With PBEsol, we obtain for rhombohedral Zr₃O (R32) (shear strain of +1.5% between the [0001] and [11̄00] directions) a calculated electronic band gap of 0.00 eV.

With mBJ, we obtain for monoclinic Li₂TeO₃ (lithium tellurite) (Cc) ((100) in-plane biaxial strain of +1%, no out-of-plane cell relaxation) a calculated electronic band gap of 3.70 eV.